{"compound": "bare (111)-oriented iridium surface", "system": "ordered monolayer of the amine C8H19N (R-NH2 → RNH2*, R = octyl), 3.93 molecules/nm², 1 per cell", "method": "optB88-vdW on rev-vdW-DF2 geometries", "remark": "not checked against measurements; noisy by about 0.05 eV", "bare-surface work function Φ_0 [eV]": 5.77}
{"compound": "the reaction HCOOH* → CHOH* + O* on Ru(0001) precovered with 1.9 (Cp) per nm²", "system": "1.59 nm² cell", "method": "harmonic transition-state theory on r²SCAN+rVV10//rev-vdW-DF2", "remark": "the same calculation in rev-vdW-DF2 missed its lab check on clean surfaces' barriers; an adsorbed state may be short-lived", "log10 k_b (s⁻¹ per site, unit coverages) at 300 °C": 0.6}
{"compound": "W interstitial in a-Si4O5N2", "system": "for q = +2, averaged over cells with only the lowest-energy site of each counted", "method": "r²SCAN", "remark": "this method missed its lab check; a learned potential made the glass", "nearest-neighbour distance from W [angstrom]": 1.96}
{"compound": "Sn-alloyed polar Pca2₁ ZrO2 with Sn on 6.25% of cation sites", "system": "(001) film with ε_xx = ε_yy = 0% in the film plane, one quasirandom Zr30Sn2O64 supercell, monodomain, index 1 for the long axis, index 3 for the polarization direction relative to fluorite", "method": "GGA-PBEsol", "remark": "not checked against measurements", "e33 [C/m2]": -1.89, "e31 [C/m2]": -2.22, "e32 [C/m2]": -2.01, "e15 [C/m2]": -0.34, "e24 [C/m2]": 0.67}
{"compound": "the aqueous oxidation of the Si-Si bond of SiH3-SiH3 (a cluster model of silicon) by HO2⁻", "system": "4 further explicit waters, etchant at 1 mol/L, multistep oxidation", "method": "LC-ωPBE-D3(BJ)/SMD//B3LYP-D4", "remark": "this method missed its lab check", "effective activation Gibbs energy at 25 °C (maximum rise above the lowest preceding minimum, reactants included) [kJ/mol]": 87.6, "common logarithm of the transition-state theory (TST) rate per bond per second in 1 molar etchant at 25 °C": -2.6}
{"compound": "lattice diffusion of C in Cu", "method": "r²SCAN", "remark": "this method missed its lab check", "activation energy for diffusion (including any defect formation energy) [eV]": 1.16}
{"compound": "N_O defect near the interface between amorphous HfO2 and the amorphous In3GaZn2O8 beneath it", "system": "0.5 Å from interface 1 in a-HfO2, coordinated by 2 Hf, 1 In and 1 Zn", "method": "HSE", "remark": "one site in one model; includes a wider rearrangement of the stack; this method missed its lab check", "effective U for charge state 0 [eV]": -0.98}
{"compound": "Mo", "space_group": "No. 229", "system": "ordered alloy with nickel at a site fraction x = 1/16 on the molybdenum sublattice, Mo15Ni cell in Pm-3m, no net charge, uniaxial-stress tension in [100], other stress components zero", "method": "r²SCAN", "E_strain at tensile strain ε = 1% [meV per atom]": 1.6, "E_strain at tensile strain ε = 2.5% [meV per atom]": 10.0, "E_strain at tensile strain ε = 5% [meV per atom]": 37.7, "E_strain at tensile strain ε = 7.5% [meV per atom]": 79.2, "E_strain at tensile strain ε = 10% [meV per atom]": 130.8, "E_strain at tensile strain ε = 11.2% [meV per atom]": 158.9}
{"compound": "bare (101) surface of anatase TiO2", "system": "surface Ti atom (bonded to 3 O, and to N of the adsorbate; 0.9 Å above the adsorbate-free surface's top heavy atom) beside the adsorbed product of the step Hf(NMe2)3* → Hf(NMe2)2* + NMe2* (earlier: Hf(NMe2)4 dissociates at its bond to NMe2), 0.86 nm⁻² coverage", "method": "r²SCAN ΔSCF on r²SCAN+rVV10 geometries", "remark": "its lab check passed, but had no case like this; its calibration, in a metal, may not carry over; the product may have lower forms; less sure, as electrons probably drifted into a level that the hole pulls down; less sure for a transition metal in a compound", "Ti 2p3/2 core ionization energy (relative to the vacuum level of the surface with no adsorbate, calibrated using one experimental peak) [eV]": 462.24}
{"compound": "wet-etch step in which aqueous OH⁻ breaks the Si-Ge bond of the SiGe cluster model Si(GeH3)(OH)F-GeH3", "system": "with 3 extra explicit water molecules and 1 M etchant, via an associative route", "method": "ωB97M-V/SMD//B3LYP-D4", "remark": "this method missed its lab check", "Gibbs free energy of the reactant complex relative to the separated reactants at 25 °C [kJ/mol]": -21.1, "relative Gibbs free energy of TS1 (Si-O bond forming and 2 H transfers, 25 °C, separated reactants set to zero) [kJ/mol]": 22.3, "Gibbs energy change from the separated reactants to the first intermediate (adduct) at 25 °C [kJ/mol]": -26.7, "Gibbs energy of the Si–Ge cleavage transition state (TS2) at 25 °C measured from the reactants at infinite separation [kJ/mol]": -23.1, "G(INT2) − G(separated reactants) at 25 °C (bond broken, new group on the center) [kJ/mol]": -47.3, "Gibbs free energy of TS3 (H transfer) relative to the separated reactants at 25 °C [kJ/mol]": -39.8}
{"compound": "bare (0001)-oriented titanium surface", "system": "ordered monolayer of the amine C6H7N (R-NH2 → RNH2*, R = phenyl), 4.49 molecules/nm², 2 per cell", "method": "rev-vdW-DF2", "remark": "not checked against measurements; r2SCAN+rVV10's magnetism here may be an artefact; not every molecule is bonded to the surface; a ring has leant over, and binds through its carbons; without spin, though the layer may be magnetic", "ΔE_rxn per molecule (vs uncoated surface + gas, negative if favourable) [eV]": -2.12, "energy change per unit area on reaction of the gas with the uncoated surface (negative if energy is released) [eV/nm²]": -9.5}
{"compound": "gas-phase dissociation MnCp(CO)(SMe2)⁺ → Mn(CO)(SMe2)⁺ + Cp", "method": "ωB97M-V//ωB97X-D3(BJ)", "remark": "not checked against measurements; a ground state's spin is unsure", "dissociation energy (T = 0 K) [eV]": 3.37}
{"compound": "bare cubic TaN(100), distorted", "system": "Si atom (bonded to 3 Cl, and to Ta of the surface) of intact adsorbed Si2Cl6, coverage 0.65 per nm²", "method": "RPBE ΔSCF on r²SCAN+rVV10 geometries", "remark": "its lab check passed, but had no case like this; the thin slab distorts; the surface is metastable, as it has a lower form; partly dissociated, with a bond stretched by over 18%; the slab is probably too thin, so it may be 0.4 eV off", "Si 2p3/2 core-level binding energy relative to E_F (calibrated against one experimental peak) [eV]": 101.90}
{"compound": "polar orthorhombic HfO2", "space_group": "No. 29", "system": "Si substitutional on Hf adjacent to a Si substitutional on Hf, charge -1, spin 1/2, about C1 symmetry, nucleus: Si with 6 O at 1.79 to 1.87 Å, part of the defect, 3.12 Å from the atom with the most spin", "method": "r²SCAN on HSE06 geometries", "remark": "this charge is never the stable one; the electron may be partly the host's own; the isotropic part lacks core polarization", "²⁹Si isotropic hf coupling (A_xx + A_yy + A_zz)/3 [MHz]": -41.0, "A_dip(²⁹Si) (A∥ = A_iso + 2A_dip) [MHz]": -1.92}
{"compound": "beta-Si3N4", "space_group": "No. 176", "system": "B interstitial", "method": "r²SCAN with HSE06 band edges", "remark": "a lower state may be missing", "lowest stable charge state q [e]": -4}
{"compound": "surface reaction Al(C2H5)3Cl(ads) + RuCl3(ads) → Al(C2H5)2Cl(ads) + Ru(C2H5)Cl3(ads) on Al/Ru-terminated RuAl(110)", "method": "r²SCAN+rVV10//rev-vdW-DF2", "remark": "this method puts whole depositions too far uphill; a bond is so stretched that an adsorbate may be little more than its pieces; the slab's lower magnetic state isn't used", "Δ_rE for separately adsorbed species [eV]": -1.86}